Calculated properties

tetragonal TiHf2N3 [I4/mmm, no. 139] was studied in DFT (r2SCAN), where its average volume per atom equals 11 A^3/atom.
Within DFT (r2SCAN), orthorhombic Hf5B6 [Cmmm, no. 65] is found to have a mass density of 11.97 g/cm^3, a signed distance to the hull of all other phases (positive above) of 17 meV per atom, an energy of cohesion of 7.13 eV atom⁻¹ and a DOS at EF of 0.31 per eV per atom.